Computed values

According to TASK on r2SCAN geometries, β-Ga2O3 (C2/m) with Zr on 4.17% of the Ga sites (1.6×10²¹ cm⁻³) (periodic array of neutral dopants, site beside 6 O, at the undoped r2SCAN lattice, site symmetry m, no spin-orbit coupling) (remark: the same calculation in HSE06 missed its lab check) has an absorption-edge blueshift of the pristine host in the rigid-band approximation (RBA) at equivalent electron doping of 1.293 eV, a m*_opt (undoped host, rigid bands, same electron concentration) of 0.492 m_0 and a rigid-band unscreened plasma energy of the pristine host at equal electron density of 2.11 eV. At the HSE06 on r2SCAN geometries level, Ge-doped InAs (F-43m, 6.25% of In sites substituted, 1.1×10²¹ cm⁻³) (periodic array of neutral dopants, at the undoped r2SCAN+rVV10 lattice, no spin-orbit coupling) (remark: this method missed its lab check) shows an absorption-edge blueshift of the pristine host in the rigid-band approximation (RBA) at equivalent electron doping of 1.615 eV, a m*_opt (undoped host, rigid bands, same electron concentration) of 0.248 m_0 and a rigid-band unscreened plasma energy of the pristine host at equal electron density of 2.48 eV. According to HSE06 on r2SCAN geometries, β-Ga2O3 (C2/m) with Si on 4.17% of the Ga sites (1.6×10²¹ cm⁻³) (periodic array of neutral dopants, site beside 4 O, at the undoped r2SCAN lattice, site symmetry m, no spin-orbit coupling) (remark: this method missed its lab check) has an absorption-edge blueshift of the pristine host in the rigid-band approximation (RBA) at equivalent electron doping of 1.395 eV, a m*_opt (undoped host, rigid bands, same electron concentration) of 0.466 m_0 and a rigid-band unscreened plasma energy of the pristine host at equal electron density of 2.17 eV. At the HSE06 on r2SCAN geometries level, ZnO (P63mc) with F on 2.78% of the O sites (1.2×10²¹ cm⁻³) (periodic array of neutral dopants, at the undoped r2SCAN lattice, no spin-orbit coupling) (remark: this method missed its lab check) shows an absorption-edge blueshift of the pristine host in the rigid-band approximation (RBA) at equivalent electron doping of 1.320 eV, a m*_opt (undoped host, rigid bands, same electron concentration) of 0.447 m_0 and a rigid-band unscreened plasma energy of the pristine host at equal electron density of 1.90 eV. According to HSE06 on r2SCAN geometries, InP (space group F-43m) doped with 7.3×10²⁰ cm⁻³ Be occupying 3.7% of the In sublattice (periodic array of neutral dopants, at the undoped r2SCAN+rVV10 lattice, no spin-orbit coupling) (remark: this method missed its lab check) has a shift of the absorption onset to higher energy on adding as many holes to the rigid bands of the undoped host of 0.382 eV, a Drude effective mass for an equal density of holes in the rigid bands of the undoped host of 0.500 m_0 and an unscreened plasma energy of the undoped host in the rigid-band approximation at the same hole concentration of 1.42 eV. According to HSE06 on r2SCAN geometries, InGaZnO4 (R3m) with W on 11.1% of the Ga sites (1.4×10²¹ cm⁻³) (crystal with Ga and Zn in separate layers, periodic array of neutral dopants, at the undoped r2SCAN lattice, site symmetry m, no spin-orbit coupling) (remark: this method missed its lab check; another form is close in energy, and other methods may prefer it) has an absorption-edge blueshift of the pristine host in the rigid-band approximation (RBA) at equivalent electron doping of 1.341 eV, a m*_opt (undoped host, rigid bands, same electron concentration) of 0.455 m_0 and a rigid-band unscreened plasma energy of the pristine host at equal electron density of 2.03 eV. At the HSE06 on r2SCAN geometries level, InP (F-43m) with Sn on 6.25% of the In sites (1.2×10²¹ cm⁻³) (periodic array of neutral dopants, at the undoped r2SCAN+rVV10 lattice, no spin-orbit coupling) (remark: this method missed its lab check) shows an absorption-edge blueshift of the pristine host in the rigid-band approximation (RBA) at equivalent electron doping of 1.220 eV, a m*_opt (undoped host, rigid bands, same electron concentration) of 0.293 m_0 and a rigid-band unscreened plasma energy of the pristine host at equal electron density of 2.40 eV. According to TASK on r2SCAN geometries, heavily doped Ge (Fd-3m) with Ga substituting for 1.85% of the host atoms (8.1×10²⁰ cm⁻³) (periodic array of neutral dopants, at the undoped r2SCAN lattice, no spin-orbit coupling, conduction band edge taken at L) (remark: the same calculation in HSE06 missed its lab check) has a shift of the absorption onset to higher energy on adding as many holes to the rigid bands of the undoped host of 0.735 eV, a Drude effective mass for an equal density of holes in the rigid bands of the undoped host of 0.274 m_0 and an unscreened plasma energy of the undoped host in the rigid-band approximation at the same hole concentration of 2.02 eV. At the TASK on r2SCAN geometries level, ZnO (P63mc) with B on 2.78% of the Zn sites (1.2×10²¹ cm⁻³) (periodic array of neutral dopants, at the undoped r2SCAN lattice, no spin-orbit coupling) (remark: the same calculation in HSE06 missed its lab check) shows an absorption-edge blueshift of the pristine host in the rigid-band approximation (RBA) at equivalent electron doping of 1.281 eV, a m*_opt (undoped host, rigid bands, same electron concentration) of 0.460 m_0 and a rigid-band unscreened plasma energy of the pristine host at equal electron density of 1.88 eV. At the LAK on r2SCAN geometries level, InP (F-43m) with Be on 6.25% of the In sites (1.2×10²¹ cm⁻³) (periodic array of neutral dopants, at the undoped r2SCAN+rVV10 lattice, no spin-orbit coupling) (remark: the same calculation in HSE06 missed its lab check) shows a blue shift of the absorption edge of 0.447 eV, an optical m* for p-type carriers of 0.595 m_0 and a ħω_p of 1.69 eV. At the LAK on r2SCAN geometries level, InGaZnO4 (R3m) with Y on 25% of the Zn sites (3.1×10²¹ cm⁻³) (crystal with Ga and Zn in separate layers, periodic array of neutral dopants, at the undoped r2SCAN lattice, no spin-orbit coupling) (remark: the same calculation in HSE06 missed its lab check) shows an absorption-edge blueshift of the pristine host in the rigid-band approximation (RBA) at equivalent electron doping of 1.960 eV, a m*_opt (undoped host, rigid bands, same electron concentration) of 0.646 m_0 and a rigid-band unscreened plasma energy of the pristine host at equal electron density of 2.56 eV. At the TASK on r2SCAN geometries level, InAs (space group F-43m) doped with 2.8×10²⁰ cm⁻³ C occupying 1.56% of the As sublattice (periodic array of neutral dopants, at the undoped r2SCAN+rVV10 lattice, no spin-orbit coupling) (remark: the same calculation in HSE06 missed its lab check) shows a shift of the absorption onset to higher energy on adding as many holes to the rigid bands of the undoped host of 0.245 eV, a Drude effective mass for an equal density of holes in the rigid bands of the undoped host of 0.451 m_0 and an unscreened plasma energy of the undoped host in the rigid-band approximation at the same hole concentration of 0.922 eV. According to r2SCAN, GaN (P63mc) with Zn on 2.08% of the Ga sites (9.2×10²⁰ cm⁻³) (periodic array of neutral dopants, at the undoped r2SCAN lattice, no spin-orbit coupling) (remark: the same calculation in HSE06 missed its lab check) has a blue shift of the absorption edge of 0.147 eV, an optical m* for p-type carriers of 1.63 m_0 and a ħω_p of 0.880 eV. At the LAK on r2SCAN geometries level, Be-doped GaN (P63mc, 2.78% of Ga sites substituted, 1.2×10²¹ cm⁻³) (periodic array of neutral dopants, at the undoped r2SCAN lattice, no spin-orbit coupling) (remark: the same calculation in HSE06 missed its lab check) shows a blue shift of the absorption edge of 0.269 eV, an optical m* for p-type carriers of 1.49 m_0 and a ħω_p of 1.06 eV. According to r2SCAN, Sb-doped InGaZnO4 (R3m, 6.25% of Zn sites, 7.7×10²⁰ cm⁻³) (crystal with Ga and Zn in separate layers, periodic array of neutral dopants, at the undoped r2SCAN lattice, site symmetry m, no spin-orbit coupling) (remark: the same calculation in HSE06 missed its lab check) has an absorption-edge blueshift of the pristine host in the rigid-band approximation (RBA) at equivalent electron doping of 1.005 eV, a m*_opt (undoped host, rigid bands, same electron concentration) of 0.391 m_0 and a rigid-band unscreened plasma energy of the pristine host at equal electron density of 1.64 eV. According to LAK on r2SCAN geometries, the Ia-3 phase of In2O3 in which chlorine substitutes for 4.17% of the oxygen atoms (1.9×10²¹ dopants per cm³) (periodic array of neutral dopants, at the undoped r2SCAN lattice, no spin-orbit coupling) (remark: the same calculation in HSE06 missed its lab check) has an absorption-edge blueshift of the pristine host in the rigid-band approximation (RBA) at equivalent electron doping of 1.680 eV, a m*_opt (undoped host, rigid bands, same electron concentration) of 0.463 m_0 and a rigid-band unscreened plasma energy of the pristine host at equal electron density of 2.39 eV. According to HSE06 on r2SCAN geometries, GaAs (space group F-43m) doped with 6.9×10²⁰ cm⁻³ Ge occupying 3.12% of the As sublattice (periodic array of neutral dopants, at the undoped r2SCAN lattice, no spin-orbit coupling) (remark: this method missed its lab check) has a shift of the absorption onset to higher energy on adding as many holes to the rigid bands of the undoped host of 0.437 eV, a Drude effective mass for an equal density of holes in the rigid bands of the undoped host of 0.403 m_0 and an unscreened plasma energy of the undoped host in the rigid-band approximation at the same hole concentration of 1.53 eV. According to HSE06 on r2SCAN geometries, InAs (space group F-43m) doped with 5.6×10²⁰ cm⁻³ Cd occupying 3.12% of the In sublattice (periodic array of neutral dopants, at the undoped r2SCAN+rVV10 lattice, no spin-orbit coupling) (remark: this method missed its lab check) has a shift of the absorption onset to higher energy on adding as many holes to the rigid bands of the undoped host of 0.387 eV, a Drude effective mass for an equal density of holes in the rigid bands of the undoped host of 0.450 m_0 and an unscreened plasma energy of the undoped host in the rigid-band approximation at the same hole concentration of 1.30 eV. At the LAK on r2SCAN geometries level, InP (space group F-43m) doped with 7.3×10²⁰ cm⁻³ Cd occupying 3.7% of the In sublattice (periodic array of neutral dopants, at the undoped r2SCAN+rVV10 lattice, no spin-orbit coupling) (remark: the same calculation in HSE06 missed its lab check) shows a blue shift of the absorption edge of 0.298 eV, an optical m* for p-type carriers of 0.569 m_0 and a ħω_p of 1.33 eV. At the TASK on r2SCAN geometries level, R3m-phase InGaZnO4 doped on the Ga site at Ti/(Ti + Ga) = 11.1 at.% (1.4×10²¹ Ti atoms/cm³) (crystal with Ga and Zn in separate layers, periodic array of neutral dopants, at the undoped r2SCAN lattice, no spin-orbit coupling) (remark: the same calculation in HSE06 missed its lab check; dopant states pin the Fermi level, so the carrier count is an estimate) shows an absorption-edge blueshift of the pristine host in the rigid-band approximation (RBA) at equivalent electron doping of 1.118 eV, a m*_opt (undoped host, rigid bands, same electron concentration) of 0.437 m_0 and a rigid-band unscreened plasma energy of the pristine host at equal electron density of 1.85 eV. At the LAK on r2SCAN geometries level, Sc-doped ZnO (P63mc, 2.78% of Zn sites substituted, 1.2×10²¹ cm⁻³) (periodic array of neutral dopants, at the undoped r2SCAN lattice, no spin-orbit coupling) (remark: the same calculation in HSE06 missed its lab check) shows an absorption-edge blueshift of the pristine host in the rigid-band approximation (RBA) at equivalent electron doping of 1.319 eV, a m*_opt (undoped host, rigid bands, same electron concentration) of 0.469 m_0 and a rigid-band unscreened plasma energy of the pristine host at equal electron density of 1.86 eV. At the LAK on r2SCAN geometries level, Si-doped ZnO (P63mc, 1.39% of Zn sites substituted, 5.9×10²⁰ cm⁻³) (periodic array of neutral dopants, at the undoped r2SCAN lattice, no spin-orbit coupling) (remark: the same calculation in HSE06 missed its lab check) shows an absorption-edge blueshift of the pristine host in the rigid-band approximation (RBA) at equivalent electron doping of 1.319 eV, a m*_opt (undoped host, rigid bands, same electron concentration) of 0.469 m_0 and a rigid-band unscreened plasma energy of the pristine host at equal electron density of 1.86 eV. According to HSE06 on r2SCAN geometries, Ge (Fd-3m) with As on 1.56% of the Ge sites (6.8×10²⁰ cm⁻³) (periodic array of neutral dopants, at the undoped r2SCAN lattice, no spin-orbit coupling, conduction band edge taken at L) (remark: this method missed its lab check) has an absorption-edge blueshift of the pristine host in the rigid-band approximation (RBA) at equivalent electron doping of 0.461 eV, a m*_opt (undoped host, rigid bands, same electron concentration) of 0.167 m_0 and a rigid-band unscreened plasma energy of the pristine host at equal electron density of 2.37 eV. At the TASK on r2SCAN geometries level, Zn-doped GaN (P63mc, 1.39% of Ga sites substituted, 6.1×10²⁰ cm⁻³) (periodic array of neutral dopants, at the undoped r2SCAN lattice, no spin-orbit coupling) (remark: the same calculation in HSE06 missed its lab check) shows a shift of the absorption onset to higher energy on adding as many holes to the rigid bands of the undoped host of 0.176 eV, a Drude effective mass for an equal density of holes in the rigid bands of the undoped host of 1.43 m_0 and an unscreened plasma energy of the undoped host in the rigid-band approximation at the same hole concentration of 0.767 eV. At the r2SCAN level, InAs (F-43m) with Zn on 3.7% of the In sites (6.6×10²⁰ cm⁻³) (periodic array of neutral dopants, at the undoped r2SCAN+rVV10 lattice, no spin-orbit coupling) (remark: the same calculation in HSE06 missed its lab check) shows a blue shift of the absorption edge of 0.431 eV, an optical m* for p-type carriers of 0.485 m_0 and a ħω_p of 1.37 eV. According to LAK on r2SCAN geometries, SnO2 (P42/mnm) at a substitutional Cl doping level of 5.7×10²⁰/cm³ (1.04% of O positions) (periodic array of neutral dopants, at the undoped r2SCAN lattice, site symmetry mm2, no spin-orbit coupling) (remark: the same calculation in HSE06 missed its lab check; another form is close in energy, and other methods may prefer it) has an absorption-edge blueshift of the pristine host in the rigid-band approximation (RBA) at equivalent electron doping of 0.990 eV, a m*_opt (undoped host, rigid bands, same electron concentration) of 0.350 m_0 and a rigid-band unscreened plasma energy of the pristine host at equal electron density of 1.50 eV. According to LAK on r2SCAN geometries, Ge (Fd-3m) with B on 3.12% of the Ge sites (1.4×10²¹ cm⁻³) (periodic array of neutral dopants, at the undoped r2SCAN lattice, no spin-orbit coupling, conduction band edge taken at L) (remark: the same calculation in HSE06 missed its lab check) has a blue shift of the absorption edge of 0.798 eV, an optical m* for p-type carriers of 0.334 m_0 and a ħω_p of 2.38 eV. At the r2SCAN level, InAs (space group F-43m) doped with 2.8×10²⁰ cm⁻³ Si occupying 1.56% of the As sublattice (periodic array of neutral dopants, at the undoped r2SCAN+rVV10 lattice, no spin-orbit coupling) (remark: the same calculation in HSE06 missed its lab check) shows a shift of the absorption onset to higher energy on adding as many holes to the rigid bands of the undoped host of 0.247 eV, a Drude effective mass for an equal density of holes in the rigid bands of the undoped host of 0.468 m_0 and an unscreened plasma energy of the undoped host in the rigid-band approximation at the same hole concentration of 0.904 eV. At the r2SCAN level, β-phase Ga2O3 (C2/m) doped on O sites to F/(F + O) = 1.67 at.% (9.5×10²⁰ F atoms/cm³) (periodic array of neutral dopants, site beside 3 Ga (1 of them tetrahedral), at the undoped r2SCAN lattice, site symmetry m, no spin-orbit coupling) (remark: the same calculation in HSE06 missed its lab check; another form is close in energy, and other methods may prefer it) shows an absorption-edge blueshift of the pristine host in the rigid-band approximation (RBA) at equivalent electron doping of 1.048 eV, a m*_opt (undoped host, rigid bands, same electron concentration) of 0.426 m_0 and a rigid-band unscreened plasma energy of the pristine host at equal electron density of 1.76 eV. According to r2SCAN, Be-doped GaN (P63mc, 1.39% of Ga sites substituted, 6.1×10²⁰ cm⁻³) (periodic array of neutral dopants, at the undoped r2SCAN lattice, no spin-orbit coupling) (remark: the same calculation in HSE06 missed its lab check) has a shift of the absorption onset to higher energy on adding as many holes to the rigid bands of the undoped host of 0.171 eV, a Drude effective mass for an equal density of holes in the rigid bands of the undoped host of 1.48 m_0 and an unscreened plasma energy of the undoped host in the rigid-band approximation at the same hole concentration of 0.755 eV. According to LAK on r2SCAN geometries, InAs (space group F-43m) doped with 5.6×10²⁰ cm⁻³ S occupying 3.12% of the As sublattice (periodic array of neutral dopants, at the undoped r2SCAN+rVV10 lattice, no spin-orbit coupling) (remark: the same calculation in HSE06 missed its lab check; the sampled k-points may miss some valleys) has an increase in the absorption threshold energy on adding the same number of electrons to the undoped host in jellium of 1.282 eV, an electron optical mass in the jellium-doped pure host at equal carrier density of 0.251 m_0 and a Drude plasma frequency of the pristine host with the same electron concentration and a uniform compensating background of 1.75 eV. According to HSE06 on r2SCAN geometries, Te-doped Ge (Fd-3m, 3.12 at.% substitutional Te, 1.4×10²¹ cm⁻³) (periodic array of neutral dopants, at the undoped r2SCAN lattice, no spin-orbit coupling, conduction band edge taken at L) (remark: this method missed its lab check; the sampled k-points may miss some valleys) has an increase in the absorption threshold energy on adding the same number of electrons to the undoped host in jellium of 0.685 eV, an electron optical mass in the jellium-doped pure host at equal carrier density of 0.240 m_0 and a Drude plasma frequency of the pristine host with the same electron concentration and a uniform compensating background of 3.97 eV.